Simulation summary

We ran r2SCAN meta-GGA on ordered GaP0.375As0.625 [P2, no. 3] (-2.25% uniaxial strain along [100]) and found that its longest P–neighbour distance in the first coordination sphere is 2.380 angstrom and its ⟨ε⊥⟩ is 0.489 %. When ordered Ta0.5Nb0.5P [Pc, no. 7] (-1.5% biaxial strain in the (001) plane) is calculated with DFT (PBEsol), the longest P–neighbour distance in the first coordination sphere is 2.508 angstrom and the perpendicular strain ε⊥ along the (001) normal is 1.426 %. We ran r2SCAN meta-GGA on Nb3AsP2 [C2, no. 5] (+1.6% biaxial strain in the (001) plane) and found that its longest P–neighbour distance in the first coordination sphere is 2.624 angstrom and its perpendicular strain ε⊥ along the (001) normal is -0.687 %. When In4Al2P3As3 [Pmm2, no. 25] (-1% biaxial strain in the (001) plane) is calculated with DFT (PBEsol), the longest P–neighbour distance in the first coordination sphere is 2.545 angstrom and the perpendicular strain ε⊥ along the (001) normal is 1.102 %. When Li3PS2Se2 [Fmm2] (-4.5% uniaxial strain along [001]) is calculated with DFT (PBE), the longest P–neighbour distance in the first coordination sphere is 2.229 angstrom and the ⟨ε⊥⟩ is 0.954 %. When CsCrP2Se7 [C2, no. 5] (at 1.5 GPa) is calculated with DFT (PBE), the longest P–neighbour distance in the first coordination sphere is 2.318 angstrom and the volume change is -10.83 %. We ran DFT (PBE) on K2NaGaP2 [Ibam, no. 72] (+3% uniaxial strain along [010]) and found that its longest P–neighbour distance in the first coordination sphere is 2.485 angstrom and its ⟨ε⊥⟩ is -0.785 %. When ordered In0.75Ga0.25P [Cm, no. 8] (-1.5% biaxial strain in the (001) plane) is calculated with DFT (PBE), the longest P–neighbour distance in the first coordination sphere is 2.590 angstrom and the perpendicular strain ε⊥ along the (001) normal is 1.181 %.